Calculated properties

Si (silicon), point defect Cu_Si, charge +1, spin 1, about C3v symmetry, nucleus: Si with 4 Si at 2.35 to 2.36 Å, 3.85 Å from the atom with the most spin, mean of 6 alike / HSE06 (remark: the ground state is unsure; the isotropic part lacks core polarization) / principal ²⁹Si hyperfine value (smallest in size) -0.28 MHz / principal ²⁹Si hyperfine value (middle in size) -0.78 MHz / principal ²⁹Si hyperfine value (largest in size) -7.37 MHz
Ti(NMe2)4 adsorbed on bare amorphous InGaZnO4, coverage 0.86 per nm², reacted: split into TiC6H18N3 (on O and Zn) and C2H6N (on Ga), 1 Ti-N bond opened / ωB97M-V//r2SCAN+rVV10 (remark: not checked against measurements; one small patch, and a learned potential made the glass; other products may be lower) / reactive adsorption energy from the gas (negative if exothermic) -4.05 eV
reaction Ru(acac)3* → Ru(CH3C(O)CHC(CH2)O)(acac)2* + H* on Ru(0001) precovered with 3.8 NH per nm², 1.59 nm² cell, acac: acetylacetonate / optB88-vdW//rev-vdW-DF2 (remark: the same calculation in rev-vdW-DF2 missed its lab check on clean surfaces' barriers; any barrier to entering the layer is left out) / energy of the transition state relative to the gas-phase reactant -1.99 eV
amorphous SiO2 of ordinary density, built by bond switching, one CO2 molecule, at one cell's bottleneck, in a ring of 7 Si and 7 O atoms, centred 2.42 Å from the nearest atom of the undisturbed glass, closest contact C to O 2.55 Å / r2SCAN on r2SCAN+rVV10 geometries (remark: not checked against measurements; the glass is a bond-switching model) / barrier to permeation (highest point of the easiest path through the glass, relative to the free gas) 0.92 eV / barrier to diffusion (highest point of the easiest path through the glass, relative to the lowest site) 1.13 eV
CH3C adsorbed on Si-terminated tetragonal WSi2(112) / RPBE//rev-vdW-DF2 (remark: the same calculation in rev-vdW-DF2 missed its lab check) / formation energy (against CH4(g) and H2(g)) 2.02 eV
amorphous In-Ga-Zn oxide (In:Ga:Zn = 10:1:1), In atom (bonded to 6 O; to 5 O without the defect; 2.97 Å from the defect) at interstitial H (charge -1; as a hydroxyl; nearest metals Ga at 2.4 Å, In at 2.8 Å, In at 3.0 Å, In at 3.1 Å and In at 3.1 Å) / HSE06 on r2SCAN geometries (remark: such values missed their lab check, which had only other elements; a learned potential made the glass; metals trap two of the electrons, and in HSE06 such forms are almost never as stable as charge +1; includes a lasting rearrangement of the glass) / quadrupole coupling C_Q of ¹¹⁵In 178 MHz
wz-GaN with a cation-site In concentration of 16.7%, (0001) film at -3% biaxial strain, one quasi-random Ga40In8N48 cell, single domain / LDA (remark: not checked against measurements) / piezoelectric constant e33 0.58 C/m² / piezoelectric constant e31 -0.78 C/m² / piezoelectric constant e15 -0.51 C/m² / piezoelectric constant e31,f of a clamped film -0.94 C/m²
HfZrO4 in P-1, Si on Hf's site, an ordered alloy / r²SCAN / distance from the Si atom to its nearest neighbour, O (charge +4) 1.68 Å / displacement of the Si atom from the lattice site (charge +4) 0.58 Å / distance from the Si atom to its nearest neighbour, O (charge +3) 1.71 Å / displacement of the Si atom from the lattice site (charge +3) 0.44 Å / distance from the Si atom to its nearest neighbour, O (charge +2) 1.65 Å / displacement of the Si atom from the lattice site (charge +2) 0.62 Å
otherwise H-covered 4H-SiC(11-20), reaction NH2* → NH* + H* (decomposition of an adsorbed fragment; the group's H moves to a surface C atom that is bonded to its site) at two bonded surface atoms (Si-NH2 and bare C), 1.07 nm² cell / r2SCAN+rVV10 (remark: not checked against measurements) / reaction energy 0.41 eV
appearance of F⁺ from gaseous CHF₂I under electron impact (co-products: CHFI + 2 e⁻) / ωB97M-V//ωB97X-D3(BJ) / thermochemical threshold energy at 0 K 22.42 eV
a-In–Ga–Zn–O with cation ratio In:Ga:Zn = 3:1:2, random atom, defect-free / r2SCAN ΔSCF (remark: not checked against measurements; a learned potential made the glass) / core-level O 1s binding-energy shift (relative to its element's mean in the defect-free film, mean over the 5 sites where it's bonded to 2 In and 1 Zn) -0.36 eV / core-level O 1s binding-energy shift (relative to its element's mean in the defect-free film, mean over the 4 sites where it's bonded to 2 In and 2 Zn) -0.10 eV / core-level O 1s binding-energy shift (relative to its element's mean in the defect-free film, mean over the 5 sites where it's bonded to 3 In) -0.41 eV / core-level O 1s binding-energy shift (relative to its element's mean in the defect-free film, mean over the 3 sites where it's bonded to 3 In and 1 Ga) -0.38 eV / core-level O 1s binding-energy shift (relative to its element's mean in the defect-free film, mean over the 11 sites where it's bonded to 3 In and 1 Zn) -0.03 eV / core-level O 1s binding-energy shift (relative to its element's mean in the defect-free film, mean over the 7 sites where it's bonded to 1 In, 1 Ga and 1 Zn) 0.08 eV
NH₂/NH-terminated β-Si₃N₄(0001) with 6.0 NH₂ nm⁻² and 6.0 NH nm⁻², surface N atom (bonded to 2 H and Si, and to Hf of the adsorbate; 0.2 Å above the adsorbate-free surface's top heavy atom) beside the adsorbed product of the step N-H* + Hf(NEt2)4 → N-Hf(NEt2)3* + HNEt2, coverage 0.67 per nm² / r2SCAN on r2SCAN+rVV10 geometries (remark: the product may have lower forms) / Bader charge of N (ground state) -1.62 e / Bader charge of N (with the core hole, counting its charge) -1.46 e
gaseous SiOFBr, name: bromofluorooxosilicon / PBE0-D3(BJ)//ωB97X-D3(BJ) / vertical ionization energy 11.24 eV / adiabatic ionization energy 10.76 eV
GaN (gallium nitride), Fe_Ga–v_N center, charge 0, spin 2, about Cs symmetry, nucleus: Ga with 4 N at 1.92 to 1.96 Å, 3.16 Å from the atom with the most spin, mean of 4 alike / DD-PBE0 on HSE06 geometries / quadrupole coupling eQVzz/h of ⁶⁹Ga -7.66 MHz / net spin on the atom (in its Voronoi cell) 0.009 electrons
monolayer MoS2, with one top S in 16 missing, etch step CCl4(g) → CCl3 (near the surface, with no covalent bond to it) + Cl (on 3 Mo) (CCl4 breaking its C-Cl bond), 1.40 nm² cell / r2SCAN+rVV10 (remark: not checked against measurements; the path was followed in a higher electronic state) / activation barrier (from the adsorbed state) 0.41 eV / transition-state energy (relative to the separated reactants) 0.00 eV / reverse barrier 0.84 eV / overall barrier (largest rise from any state to a later one) 0.41 eV
regular In-O bond near the a-HfO₂/a-In₃GaZn₂O₈ interface, 2.3 Å into the amorphous In3GaZn2O8 from interface 1, total charge 0, reaction: among the atoms of In-O + HF, a step that breaks O-H and forms O-H / r²SCAN (remark: one path at one site in one model; a more direct path may be much lower; only H's modes are counted; not checked against measurements) / zero-point correction to the forward barrier (with hydrogen) -0.047 eV / zero-point correction to the forward barrier (with deuterium) -0.034 eV / zero-point correction to the reverse barrier (with hydrogen) -0.059 eV / zero-point correction to the reverse barrier (with deuterium) -0.042 eV / zero-point correction to the reaction energy (with hydrogen) 0.011 eV / zero-point correction to the reaction energy (with deuterium) 0.008 eV
the gas-phase dissociative electron attachment e⁻ + SnCl3(acac) → SnCl3⁻ + acac, acac: acetylacetonato / PBE0-D3(BJ)//ωB97X-D3(BJ) (remark: not checked against measurements) / thermochemical threshold energy at 0 K -1.03 eV
Σ27 (115)[1-10] symmetric tilt grain boundary in CsCl-type NiAl / PBEsol + Landauer transport (remark: the same calculation in r2SCAN missed its lab check on pure metals' clean boundaries) / specific resistance 0.687 fΩ m² / mean electron reflection probability 40.7 % / Landauer conductance per area 0.5927 ×10¹⁵ S/m²
two-atom system of uncharged Be and Mg in free space, lowest electronic state found, relative to the separate atoms / scalar-relativistic PBE0 (remark: not checked against measurements) / interaction energy (2 Å apart) 1.404 eV / interaction energy (2.2 Å apart) 0.588 eV / interaction energy (2.4 Å apart) 0.161 eV / interaction energy (2.6 Å apart) -0.049 eV
Si₄O₅N₂/Si(001), Si atom (bonded to 1 O at 1.63 Å and 3 Si at 2.31 to 2.35 Å; bonded to the added O; 1.1 Å into the Si from the interface) at a Si dangling bond (backed by three Si, a model of the Pb1 centre) with added OH (charge 0; 0.1 Å into the amorphous Si4O5N2 from the interface) in a stack / HSE06 (remark: one small model of the interface) / intrinsic-atomic-orbital (IAO) charge of Si (ground state) 0.49 e
heavily doped Ge (Fd-3m) with Pb substituting for 1.56% of the host atoms (6.8×10²⁰ cm⁻³), periodically repeated neutral dopants, lattice constants fixed at the undoped r2SCAN values, no SOC, L-point conduction band edge / r²SCAN (remark: not checked against measurements) / shift of the valence band edge on doping (aligned at the host's cores) 0.042 eV / spectral weight kept by the valence band edge 98 % / share of the valence band edge on Pb 2.7 % / shift of the conduction band edge on doping (aligned at the host's cores) 0.005 eV / spectral weight kept by the conduction band edge 98 % / share of the conduction band edge on Pb 1.4 %
elementary step CH₂CN* + O* → CHCN* + OH* on W(110) / harmonic transition-state theory on rev-vdW-DF2 (remark: this method missed its lab check on barriers) / log10 of the forward rate constant in s⁻¹ (200 °C, per site at unit coverages) -4.0 / log10 of the forward rate constant in s⁻¹ (300 °C, per site at unit coverages) -1.1 / log10 of the forward rate constant in s⁻¹ (400 °C, per site at unit coverages) 1.0 / log10 of the backward rate constant in s⁻¹ (300 °C, per site at unit coverages) 7.7
the reactant complex of the gas-phase ligand exchange TaCl5 + SiH3N(CH3)2 → Ta(N(CH3)2)Cl4 + SiH3Cl, singlet / PW6B95-D3(BJ)//ωB97X-D3(BJ) (remark: not checked against measurements) / enthalpy at 298 K relative to the separated reactants -83.6 kJ/mol
two-atom system of uncharged Mn and Cd in free space, lowest electronic state found, classical scattering by the repulsive part of the potential, by centre-of-mass energy / scalar-relativistic PBE0 (remark: not checked against measurements) / momentum-transfer cross section (at 100 eV) 4.36 Å² / momentum-transfer cross section (at 300 eV) 2.61 Å² / momentum-transfer cross section (at 1000 eV) 1.41 Å² / momentum-transfer cross section (at 3000 eV) 0.752 Å²